Computed values

MgCd2S3 (Immm), substitutional P impurity at the S site (site 2 of 2), substituted fraction x = 1/15; r2SCAN; substitutional energy 2.84 eV
NiAs-type TiSe (P63/mmc), substitutional Hf impurity at the Ti site, substituted fraction x = 1/18; HSE06; substitutional energy 0.12 eV